Calculated properties

LaPr2AlN4 [Ima2] by HSE06 (remark: 4f levels left out) => calculated VBM–CBM gap 1.7 eV
Ta19Nb4Pb2 [I4/m] by r²SCAN => calculated VBM–CBM gap 0.0 eV
SrScRh3Sn2 [P4/nmm] by r²SCAN+rVV10 => calculated VBM–CBM gap 0.0 eV
CsRbSn2P2 [Pmc21] by r²SCAN => calculated VBM–CBM gap 0.5 eV
zinc oxide by HSE06 => calculated VBM–CBM gap 2.5 eV; vs experimental value: band gap 3.3 eV (adamantine, 300 K)
Tl4Sn3O12 [P-1] by HSE06 => calculated VBM–CBM gap 1.2 eV
LaHfTaO6 [Pna2_1] by HSE06 => calculated VBM–CBM gap 5.8 eV
GaAl5Sb4As2 [P-4m2] by r²SCAN+rVV10 => calculated VBM–CBM gap 1.2 eV
Cd3(BO3)2 [R-3c] by r²SCAN => calculated VBM–CBM gap 2.2 eV
BaSr2ONF [Pnma], non-spin-polarized by HSE06 => calculated VBM–CBM gap 2.5 eV
Pb2ThHfS6 [P2_1/c] by r²SCANh => calculated VBM–CBM gap 2.5 eV
FeCo2Sn3 [Cmmm] by PBEsol => calculated VBM–CBM gap 0.0 eV
Ir2Si3S3 [R-3] by HSE06 => calculated VBM–CBM gap 1.8 eV
ScSbO4 [P21/c] by r²SCAN+rVV10 => calculated VBM–CBM gap 3.0 eV
TiNbO3(PO4) [P1] by r²SCAN => calculated VBM–CBM gap 2.6 eV
rock-salt barium oxide [Fm-3m] by r²SCAN0 => calculated VBM–CBM gap 4.2 eV; vs experimental value: band gap 4.2 eV (single crystal)
Ba3(P2S6)S [P6_3] by DD-r²SCANH with spin-orbit coupling => calculated VBM–CBM gap 4.2 eV
LaYO2(CN2) [Pbam] by HSE06 => calculated VBM–CBM gap 4.5 eV
CsScTe2 [R-3m] by HSE06 => calculated VBM–CBM gap 1.6 eV
zinc silicon phosphide [P-4m2] by DD-RSH-CAM with spin-orbit coupling => calculated VBM–CBM gap 1.5 eV; vs experimental value: ZnSiP2 (chalcopyrite, I-42d): band gap 2.07 eV (298 K, pseudodirect, possibly indirect)
Li4TaN3 [Ibca] by r²SCAN => calculated VBM–CBM gap 3.1 eV
AgCuSb2S4 [P2_1/m] by HSE06 => calculated VBM–CBM gap 1.7 eV
PdTi11O24 [C222] by r²SCAN+U => calculated VBM–CBM gap 1.8 eV
GeWO5 [P4/n] by HSE06 => calculated VBM–CBM gap 4.8 eV
chalcopyrite cadmium tin phosphide [I-42d] by HSE06 => calculated VBM–CBM gap 1.1 eV; vs experimental value: band gap 1.14 eV
Ru2ZrSi [Fm-3m] by DD-RSH-CAM with spin-orbit coupling => calculated VBM–CBM gap 0.7 eV
strontium pyroantimonate [Imma] by r²SCAN => calculated VBM–CBM gap 2.3 eV; vs experimental value: band gap 3.86 eV
Mg2Hg8SeS9 [P1] by DD-RSH-CAM with spin-orbit coupling => calculated VBM–CBM gap 2.3 eV
Ti3B4F2 [P-3m1] by r²SCAN => calculated VBM–CBM gap 0.0 eV
NaBeSi3P5 [C2/c] by HSE06 => calculated VBM–CBM gap 1.4 eV
SrZrN2 [P4/nmm] by HSE06 => calculated VBM–CBM gap 2.3 eV
Ba6Hf4O13 [P4/mmm] by r²SCAN => calculated VBM–CBM gap 0.0 eV